DFT results

crystal, space group, case, theory, remark, isotropic ⁶⁹Ga hyperfine coupling a [MHz], axial ⁶⁹Ga hyperfine coupling b (A∥ = a + 2b) [MHz]
wurtzite GaN, P63mc, "Ca on Ga's site next to Sn on Ga's site, charge +1, spin 1/2, about C1 symmetry, nucleus: Ga with 4 N at 1.93 to 1.95 Å, 4.65 Å from the atom with the most spin", PBEsol on HSE06 geometries, the isotropic part lacks core polarization, -12.4, 3.00
As1 Ga1, -, "N_As–H_i complex, charge 0, spin 1/2, about C3v symmetry, nucleus: Ga with 1 H at 2.19 Å and 3 As at 2.43 Å, with the most spin", DD-PBE0 on HSE06 geometries, the isotropic part lacks core polarization, 1067, 91.6
β-Ga2O3, C2/m, "Be on Ga's site next to Hf on Ga's site, charge +1, spin 1/2, on the Ga site with 4 O at a mean 1.84 Å and the Ga site with 6 O at a mean 2.00 Å, about C1 symmetry, nucleus: Ga with 6 O at 1.92 to 2.11 Å, 2.11 Å from the atom with the most spin", r²SCAN on HSE06 geometries, the isotropic part lacks core polarization; in a test radical the isotropic part was over 25% off the all-electron value, -46.7, -1.12